| crystal | symmetry | theory | effective mass of electrons [m_0] |
|---|---|---|---|
| C30H12F6N2O2S4 | P-1, triclinic | r²SCAN+rVV10 | 7.30 |
| C16H22N2O4S | P1, triclinic | r²SCAN+rVV10 | 1.70 |
| C5H6S4 | C2/c | r²SCAN+rVV10 | 8.40 |
| C7H13FeNO9 | P-1, triclinic | r²SCAN+U+rVV10 | 4.40 |
| Cs2PdH6 | Fm-3m, cubic | DFT-r2SCAN | 0.99 |
| LaCeS2F2 | P4mm, tetragonal | DFT-r2SCAN | 0.48 |
| KLiY2O4 | Cmcm, orthorhombic | DFT-r2SCAN | 0.83 |
| Li2CuNiO4 | C2/c, monoclinic | r²SCAN+U | 2.80 |
| CuV5O12 | C2, monoclinic | r²SCAN+U | 2.60 |
| Y2S6O21 | P-1, triclinic | DFT-r2SCAN | 4.00 |
| KCaBO3 | P63/mmc, hexagonal | DFT-r2SCAN | 0.56 |
| Fr2CoS2 | Ibam, orthorhombic | r²SCAN+rVV10 | 4.90 |